Y2Au7Al12 in P-3 by r²SCAN → resistivity times mean free path along worst axis 26.3 ×10⁻¹⁶ Ω m²
La2Ni4PdSb3 in P-4m2 by r²SCAN → resistivity times mean free path along worst axis 48.1 ×10⁻¹⁶ Ω m²
Rh3PtGa4 in I4/mmm by r²SCAN → resistivity times mean free path along worst axis 18.1 ×10⁻¹⁶ Ω m²
Zr2AgGe2 in P4/mbm by r²SCAN → resistivity times mean free path along worst axis 59.3 ×10⁻¹⁶ Ω m²